Crystal & System & Functional & Remark & Equilibrium charge state for EF = E_VBM of a-La2O3 [e] & Stable charge q with the Fermi energy at the amorphous La2O3 conduction-band edge [e] \\
\hline
O vacancy whose neighbors include 2 N in place of 2 O, near the interface of a-La2O3 on a-SiO2 & 0.5 angstroms inside the La2O3 (amorphous) from interface 1 & HSE & one site in one model; shallow levels aren't counted & 3 & -2 \\